| Formula | Case | Method | Remark | Result |
|---|---|---|---|---|
| otherwise clean Ge (001)-2×1 surface with +1.5% in-plane lattice strain | reaction SiH2* → SiH* + H* (decomposition of an adsorbed fragment; the group's H moves to a surface Ge atom that is bonded to its site) bridging neighbouring atoms of two dimers in one row (Ge and Ge), periodic surface cell, 2.64 nm² | transition-state theory on rev-vdW-DF2//r2SCAN+rVV10 | r2SCAN+rVV10 missed its lab check on barriers; a state with two lone dangling bonds may have a lower, spin-polarized form | log10 of k in 1/s for the activated step at a temperature of 300 °C 7.1; log10 of k in 1/s for the activated step at a temperature of 400 °C 8.0; log10 of k in 1/s for the activated step at a temperature of 500 °C 8.7 |
| α-elemental gallium | b > c > a | RPBE + Boltzmann transport with electron-phonon scattering | the same calculation in r2SCAN missed its lab check on Hall coefficients for a constant mean free path; so anisotropic that a polycrystal's value can lie far from the mean | low-field ordinary Hall constant at 295 K for a field applied along the a direction (positive if hole-like) -12.2 ×10⁻¹⁰ m³/C; 295 K ordinary Hall coeff. (low field, B along b, − for electrons, + for holes) -0.329 ×10⁻¹⁰ m³/C; R_H (ordinary, B → 0, B ∥ c, T = 295 K, negative if electron-like) -0.680 ×10⁻¹⁰ m³/C; orientation-averaged normal Hall coefficient at 295 K (low field, negative for n-type conduction) -4.40 ×10⁻¹⁰ m³/C; μ_Hall (295 K, e-ph scattering only, from direction-averaged quantities) 25 cm² V⁻¹ s⁻¹ |
| single In atom on unsupported 1H-phase MoTe2 monolayer with one Mo atom removed | - | RPBE on r2SCAN+rVV10 geometries | not checked against measurements; assumes that the spin changes freely; leaving the opening costs more | through-sheet diffusion barrier from the deepest site 1.25 eV |
| clean NiAl(110) slab | C atom (bonded to O and Co, and to Ni of the surface) of intact adsorbed Co(CO)3(NO), adsorbed at a surface density of 1.08 × 10¹⁴ per cm² | RPBE ΔSCF on r2SCAN+rVV10 geometries | its lab check passed, but had no case like this | C 1s binding energy (referenced to the Fermi level, calibrated to one measured line) 285.65 eV |